r2SCAN gives tetragonal Rh4Zn2GaSn (P4/mmm) a D(EF) with spin-orbit interaction of 0.16 per eV per atom.

r2SCAN predicts that Mg5HfIn6 (Immm) has a D(EF) with spin-orbit interaction of 0.40 per eV per atom.

r2SCAN predicts that orthorhombic MgTi5Ir6 (Immm) has a D(EF) with spin-orbit interaction of 0.76 per eV per atom and an atomisation energy per atom including spin-orbit effects of 6.16 eV atom⁻¹.

r2SCAN predicts that hexagonal SrTiSn3 (P6_3/mmc) has a D(EF) with spin-orbit interaction of 0.50 per eV per atom.

r2SCAN predicts that rhombohedral Sc8AsP3Te4 (R-3m) has a D(EF) with spin-orbit interaction of 0.45 per eV per atom.

r2SCAN predicts that Au5Bi2 (C2/m) has a D(EF) with spin-orbit interaction of 0.38 per eV per atom.

r2SCAN predicts that tetragonal AcRhSiN (P4/nmm) has a D(EF) with spin-orbit interaction of 0.28 per eV per atom.

r2SCAN predicts that tetragonal Hf2CoPt9 (P4/mmm) has a D(EF) with spin-orbit interaction of 0.55 per eV per atom and an atomisation energy per atom including spin-orbit effects of 6.03 eV atom⁻¹.

r2SCAN gives monoclinic Ni3Au2Zn4 (C2/m) a D(EF) with spin-orbit interaction of 0.43 per eV per atom.

r2SCAN predicts that orthorhombic HfTiBi (Pnma) has a D(EF) with spin-orbit interaction of 0.53 per eV per atom.

r2SCAN predicts that triclinic Au8ZnAl2 (P-1) has a D(EF) with spin-orbit interaction of 0.22 per eV per atom.

r2SCAN predicts that Pt3Zn5 (Cmmm) has a D(EF) with spin-orbit interaction of 0.22 per eV per atom and an atomisation energy per atom including spin-orbit effects of 3.34 eV atom⁻¹.

r2SCAN gives monoclinic ScHf3Ge4 (Pm) a D(EF) with spin-orbit interaction of 0.44 per eV per atom.

r2SCAN gives tetragonal Rh4Pt4Sb (I4/mmm) a D(EF) with spin-orbit interaction of 0.98 per eV per atom.

r2SCAN gives monoclinic ZrAu6In (C2/m) a D(EF) with spin-orbit interaction of 0.23 per eV per atom.

r2SCAN predicts that hexagonal Ir12In2Si7 (P-6) has a D(EF) with spin-orbit interaction of 0.34 per eV per atom.

r2SCAN predicts that orthorhombic Co2RhSn3 (Cmmm) has a D(EF) with spin-orbit interaction of 0.32 per eV per atom.

r2SCAN+rVV10 predicts that orthorhombic BaPtBi3 (Pmn2_1) has a D(EF) with spin-orbit interaction of 0.50 per eV per atom.

r2SCAN predicts that orthorhombic Y2CuSb (Amm2) has a D(EF) with spin-orbit interaction of 0.47 per eV per atom.

r2SCAN gives tetragonal Sr2Ir3CuSb4 (P-4m2) a D(EF) with spin-orbit interaction of 0.48 per eV per atom.

r2SCAN gives rhombohedral TmAu3Al7 (R-3c) a D(EF) with spin-orbit interaction of 0.18 per eV per atom.

r2SCAN predicts that Sc2Re3Si4 (P41212) has a D(EF) with spin-orbit interaction of 0.27 per eV per atom.

r2SCAN gives tetragonal ScRhAu2 (P4/mmm) a D(EF) with spin-orbit interaction of 0.17 per eV per atom.

r2SCAN gives orthorhombic Sc5Zr5Sb6 (Amm2) a D(EF) with spin-orbit interaction of 0.50 per eV per atom.

r2SCAN gives orthorhombic KNiNp2S4 (Cmcm) a D(EF) with spin-orbit interaction of 0.41 per eV per atom.

r2SCAN predicts that tetragonal Pd7InSb2 (I4/mmm) has a D(EF) with spin-orbit interaction of 0.29 per eV per atom.

r2SCAN predicts that tetragonal Ti4VSiSb2 (I4/mcm) has a D(EF) with spin-orbit interaction of 0.80 per eV per atom.

r2SCAN gives monoclinic PtIn (C2/m) a D(EF) with spin-orbit interaction of 0.33 per eV per atom.

r2SCAN predicts that orthorhombic Cu6Au5Sb (Immm) has a D(EF) with spin-orbit interaction of 0.29 per eV per atom.

r2SCAN gives orthorhombic La7Co2Sn3 (Cmmm) a D(EF) with spin-orbit interaction of 0.45 per eV per atom.

r2SCAN gives tetragonal Sc2MgAu3 (P4/mmm) a D(EF) with spin-orbit interaction of 0.57 per eV per atom.

r2SCAN predicts that tetragonal Hf2CoRh (P4/mmm) has a D(EF) with spin-orbit interaction of 0.60 per eV per atom and an atomisation energy per atom including spin-orbit effects of 6.14 eV atom⁻¹.